Simulation summary

crystal & space group & theory & remark & top optical phonon [cm-1] \\
\hline
Pb5SSeTe3 & R3m & MACE-MPA-0 (machine-learned potential) & doubtful: it relaxed to a cell whose proportions differ from the given one's by over 8%; without LO-TO splitting & 177 \\
Ti2Nb3Cu5 & P4/mmm & DFT-PBEsol & without LO-TO splitting & 247 \\
CsRbCa2Sb2 & P4mm & PET-OMat-S (machine-learned potential) & without LO-TO splitting & 185 \\
Sc3AsS3 & Cm & MACE-MPA-0 (machine-learned potential) & without LO-TO splitting & 374 \\
Nb11Ta & Cmmm & DFT-PBEsol & without LO-TO splitting & 220 \\
Ti2IrSi2 & P4/mbm & SevenNet-0 (machine-learned potential) & without LO-TO splitting & 408 \\
DyCu2Pb & Fm-3m & DFT (r2SCAN) & without LO-TO splitting & 141 \\
HfZrTiO6 & P3m1 & MACE-MPA-0 (machine-learned potential) & without LO-TO splitting & 632 \\